DFT results

* cubic ZrNiCuGa (F-43m): DFT-r2SCAN unscreened plasma frequency 3.46 eV, rms electron group velocity at EF 4.27 ×10⁵ m/s, figure of merit ρ0λ 18.0 ×10⁻¹⁶ Ω m²
* cubic NbFeIrGa (F-43m): DFT-r2SCAN unscreened plasma frequency 2.80 eV, rms electron group velocity at EF 3.68 ×10⁵ m/s, figure of merit ρ0λ 24.3 ×10⁻¹⁶ Ω m²
* rhombohedral Ni2Bi3 (R-3c): DFT-r2SCAN unscreened plasma frequency 4.04 eV, rms electron group velocity at EF 5.02 ×10⁵ m/s, figure of merit ρ0λ 16.0 ×10⁻¹⁶ Ω m², minimum unscreened plasma frequency 4.02 eV, max. plasma freq. 4.09 eV, ρ × λ (best axis) 15.7 ×10⁻¹⁶ Ω m²
* tetragonal SrAgAu2Zn (I-4m2): DFT-r2SCAN unscreened plasma frequency 5.46 eV, rms electron group velocity at EF 8.09 ×10⁵ m/s, figure of merit ρ0λ 14.6 ×10⁻¹⁶ Ω m², minimum unscreened plasma frequency 5.31 eV, max. plasma freq. 5.76 eV, ρ × λ (best axis) 14.0 ×10⁻¹⁶ Ω m²
* tetragonal BaSr2Cu2 (P4/mbm): DFT-r2SCAN unscreened plasma frequency 2.08 eV, rms electron group velocity at EF 3.25 ×10⁵ m/s, figure of merit ρ0λ 40.6 ×10⁻¹⁶ Ω m², minimum unscreened plasma frequency 1.88 eV, max. plasma freq. 2.44 eV, ρ × λ (best axis) 30.0 ×10⁻¹⁶ Ω m²
* tetragonal Ca2Ni4Ga3Sn (P-4m2): DFT-r2SCAN unscreened plasma frequency 4.33 eV, rms electron group velocity at EF 4.85 ×10⁵ m/s, figure of merit ρ0λ 13.4 ×10⁻¹⁶ Ω m², minimum unscreened plasma frequency 3.23 eV, max. plasma freq. 4.78 eV, ρ × λ (best axis) 10.8 ×10⁻¹⁶ Ω m²
* orthorhombic Nb2Ni3Ru3 (Pmmm): DFT-r2SCAN unscreened plasma frequency 4.53 eV, rms electron group velocity at EF 3.95 ×10⁵ m/s, figure of merit ρ0λ 10.7 ×10⁻¹⁶ Ω m², minimum unscreened plasma frequency 3.45 eV, max. plasma freq. 5.13 eV, ρ × λ (best axis) 7.88 ×10⁻¹⁶ Ω m²
* tetragonal Mg3ZrZn4 (P4/mmm): DFT-r2SCAN unscreened plasma frequency 5.24 eV, rms electron group velocity at EF 7.69 ×10⁵ m/s, figure of merit ρ0λ 14.8 ×10⁻¹⁶ Ω m², minimum unscreened plasma frequency 4.24 eV, max. plasma freq. 5.68 eV, ρ × λ (best axis) 12.7 ×10⁻¹⁶ Ω m²
* tetragonal BaPd2GeAs (I4/mmm): DFT-r2SCAN unscreened plasma frequency 4.47 eV, rms electron group velocity at EF 6.53 ×10⁵ m/s, figure of merit ρ0λ 16.7 ×10⁻¹⁶ Ω m², minimum unscreened plasma frequency 2.51 eV, max. plasma freq. 5.18 eV, ρ × λ (best axis) 12.7 ×10⁻¹⁶ Ω m²
* orthorhombic La3Ag9Zn2 (Immm): DFT-r2SCAN unscreened plasma frequency 3.45 eV, rms electron group velocity at EF 4.27 ×10⁵ m/s, figure of merit ρ0λ 19.0 ×10⁻¹⁶ Ω m², minimum unscreened plasma frequency 2.90 eV, max. plasma freq. 4.18 eV, ρ × λ (best axis) 13.5 ×10⁻¹⁶ Ω m²
* Sc2CBi (R-3m): DFT-r2SCAN unscreened plasma frequency 4.25 eV, rms electron group velocity at EF 6.97 ×10⁵ m/s, figure of merit ρ0λ 22.9 ×10⁻¹⁶ Ω m², minimum unscreened plasma frequency 1.25 eV, max. plasma freq. 5.13 eV, ρ × λ (best axis) 16.1 ×10⁻¹⁶ Ω m²
* orthorhombic BaCuBi3 (Pmn2_1): r²SCAN+rVV10 unscreened plasma frequency 3.82 eV, rms electron group velocity at EF 5.86 ×10⁵ m/s, figure of merit ρ0λ 20.9 ×10⁻¹⁶ Ω m², minimum unscreened plasma frequency 3.40 eV, max. plasma freq. 4.42 eV, ρ × λ (best axis) 16.6 ×10⁻¹⁶ Ω m²
* orthorhombic Sr2Ir3Sb4 (Fmmm): DFT-r2SCAN unscreened plasma frequency 2.54 eV, rms electron group velocity at EF 3.20 ×10⁵ m/s, figure of merit ρ0λ 26.5 ×10⁻¹⁶ Ω m², minimum unscreened plasma frequency 1.78 eV, max. plasma freq. 3.56 eV, ρ × λ (best axis) 14.3 ×10⁻¹⁶ Ω m²
* trigonal Li5Zn2Al2 (P-3m1): DFT-r2SCAN unscreened plasma frequency 5.99 eV, rms electron group velocity at EF 8.82 ×10⁵ m/s, figure of merit ρ0λ 12.8 ×10⁻¹⁶ Ω m², minimum unscreened plasma frequency 5.22 eV, max. plasma freq. 6.34 eV, ρ × λ (best axis) 11.4 ×10⁻¹⁶ Ω m²
* hexagonal Ti6GeSi2 (P-62m): DFT-r2SCAN unscreened plasma frequency 2.69 eV, rms electron group velocity at EF 2.75 ×10⁵ m/s, figure of merit ρ0λ 19.9 ×10⁻¹⁶ Ω m², minimum unscreened plasma frequency 1.64 eV, max. plasma freq. 4.04 eV, ρ × λ (best axis) 8.96 ×10⁻¹⁶ Ω m²
* orthorhombic YPtGa (Pnma): DFT-r2SCAN unscreened plasma frequency 4.05 eV, rms electron group velocity at EF 4.83 ×10⁵ m/s, figure of merit ρ0λ 15.4 ×10⁻¹⁶ Ω m², minimum unscreened plasma frequency 3.43 eV, max. plasma freq. 4.39 eV, ρ × λ (best axis) 12.5 ×10⁻¹⁶ Ω m²
* Sr3In8Ge3 (Immm): DFT-r2SCAN unscreened plasma frequency 3.55 eV, rms electron group velocity at EF 5.76 ×10⁵ m/s, figure of merit ρ0λ 24.2 ×10⁻¹⁶ Ω m², minimum unscreened plasma frequency 3.03 eV, max. plasma freq. 4.40 eV, ρ × λ (best axis) 17.3 ×10⁻¹⁶ Ω m²
* TiMo5 (Cmmm): DFT-r2SCAN unscreened plasma frequency 6.95 eV, rms electron group velocity at EF 7.20 ×10⁵ m/s, figure of merit ρ0λ 7.81 ×10⁻¹⁶ Ω m², minimum unscreened plasma frequency 6.78 eV, max. plasma freq. 7.14 eV, ρ × λ (best axis) 7.69 ×10⁻¹⁶ Ω m²
* orthorhombic Sr2Zn3Ge (Pmm2): DFT-r2SCAN unscreened plasma frequency 3.95 eV, rms electron group velocity at EF 5.58 ×10⁵ m/s, figure of merit ρ0λ 19.1 ×10⁻¹⁶ Ω m², minimum unscreened plasma frequency 3.64 eV, max. plasma freq. 4.18 eV, ρ × λ (best axis) 17.3 ×10⁻¹⁶ Ω m²
* YPd3Sn2 (P63/mmc): DFT-r2SCAN unscreened plasma frequency 4.97 eV, rms electron group velocity at EF 5.87 ×10⁵ m/s, figure of merit ρ0λ 12.8 ×10⁻¹⁶ Ω m², minimum unscreened plasma frequency 4.66 eV, max. plasma freq. 5.12 eV, ρ × λ (best axis) 12.5 ×10⁻¹⁶ Ω m²
* orthorhombic CoNi (Pmma): DFT-r2SCAN unscreened plasma frequency 6.85 eV, rms electron group velocity at EF 6.08 ×10⁵ m/s, figure of merit ρ0λ 7.94 ×10⁻¹⁶ Ω m², minimum unscreened plasma frequency 6.28 eV, max. plasma freq. 7.48 eV, ρ × λ (best axis) 6.72 ×10⁻¹⁶ Ω m²
* monoclinic La2Ru2Cu (C2/c): DFT-r2SCAN unscreened plasma frequency 2.28 eV, rms electron group velocity at EF 2.65 ×10⁵ m/s, figure of merit ρ0λ 28.1 ×10⁻¹⁶ Ω m², minimum unscreened plasma frequency 1.46 eV, max. plasma freq. 2.92 eV, ρ × λ (best axis) 18.2 ×10⁻¹⁶ Ω m²
* LaRuPtGe2 (P4/nmm): DFT-r2SCAN unscreened plasma frequency 3.69 eV, rms electron group velocity at EF 4.78 ×10⁵ m/s, figure of merit ρ0λ 18.8 ×10⁻¹⁶ Ω m², minimum unscreened plasma frequency 2.65 eV, max. plasma freq. 4.11 eV, ρ × λ (best axis) 15.5 ×10⁻¹⁶ Ω m²
* orthorhombic Ba3In2Si3 (Cmcm): DFT-r2SCAN unscreened plasma frequency 1.37 eV, rms electron group velocity at EF 3.21 ×10⁵ m/s, figure of merit ρ0λ 90.2 ×10⁻¹⁶ Ω m², minimum unscreened plasma frequency 1.15 eV, max. plasma freq. 1.63 eV, ρ × λ (best axis) 64.1 ×10⁻¹⁶ Ω m²
* KZn2Ge2 (I4/mmm): DFT-r2SCAN unscreened plasma frequency 4.61 eV, rms electron group velocity at EF 8.38 ×10⁵ m/s, figure of merit ρ0λ 19.9 ×10⁻¹⁶ Ω m², minimum unscreened plasma frequency 4.06 eV, max. plasma freq. 4.86 eV, ρ × λ (best axis) 17.9 ×10⁻¹⁶ Ω m²
* Ca2Cu3AgSn4 (P-4m2): DFT-r2SCAN unscreened plasma frequency 5.64 eV, rms electron group velocity at EF 8.66 ×10⁵ m/s, figure of merit ρ0λ 13.8 ×10⁻¹⁶ Ω m², minimum unscreened plasma frequency 5.24 eV, max. plasma freq. 5.82 eV, ρ × λ (best axis) 12.7 ×10⁻¹⁶ Ω m²
* tetragonal Pt5SiBi (P4/mmm): DFT-r2SCAN unscreened plasma frequency 3.39 eV, rms electron group velocity at EF 3.82 ×10⁵ m/s, figure of merit ρ0λ 17.7 ×10⁻¹⁶ Ω m², minimum unscreened plasma frequency 3.34 eV, max. plasma freq. 3.42 eV, ρ × λ (best axis) 17.7 ×10⁻¹⁶ Ω m²
* BiCrO4 (Fddd): r²SCAN+U unscreened plasma frequency 0.39 eV, rms electron group velocity at EF 1.05 ×10⁵ m/s, figure of merit ρ0λ 380 ×10⁻¹⁶ Ω m², minimum unscreened plasma frequency 0.24 eV, max. plasma freq. 0.53 eV, ρ × λ (best axis) 226 ×10⁻¹⁶ Ω m²
* CrP (P-6m2): DFT-r2SCAN unscreened plasma frequency 4.36 eV, rms electron group velocity at EF 4.36 ×10⁵ m/s, figure of merit ρ0λ 11.6 ×10⁻¹⁶ Ω m², minimum unscreened plasma frequency 4.25 eV, max. plasma freq. 4.58 eV, ρ × λ (best axis) 10.9 ×10⁻¹⁶ Ω m²
* orthorhombic V9GaGeSi (Pmm2): DFT-r2SCAN unscreened plasma frequency 2.54 eV, rms electron group velocity at EF 1.73 ×10⁵ m/s, figure of merit ρ0λ 14.6 ×10⁻¹⁶ Ω m², minimum unscreened plasma frequency 2.34 eV, max. plasma freq. 2.67 eV, ρ × λ (best axis) 13.1 ×10⁻¹⁶ Ω m²
* Sc3HfCu2 (P4/mmm): DFT-r2SCAN unscreened plasma frequency 3.23 eV, rms electron group velocity at EF 3.14 ×10⁵ m/s, figure of merit ρ0λ 16.3 ×10⁻¹⁶ Ω m², minimum unscreened plasma frequency 2.30 eV, max. plasma freq. 3.61 eV, ρ × λ (best axis) 13.5 ×10⁻¹⁶ Ω m²
* tetragonal WNi6Rh (I4/mmm): DFT-r2SCAN unscreened plasma frequency 3.42 eV, rms electron group velocity at EF 2.24 ×10⁵ m/s, figure of merit ρ0λ 11.5 ×10⁻¹⁶ Ω m², minimum unscreened plasma frequency 3.41 eV, max. plasma freq. 3.44 eV, ρ × λ (best axis) 11.2 ×10⁻¹⁶ Ω m²